{"formula": "adlayer of OH on Al/Cu-terminated η2-CuAl(001) (axes b < c < a)", "case": "simulation cell of 1.23 nm² in the surface plane", "xc": "rev-vdW-DF2", "surface work function at 0.8 adsorbates/nm² [eV]": 3.94, "Bader net charge per adsorbed species (mean) at 0.8/nm² [e]": -0.93}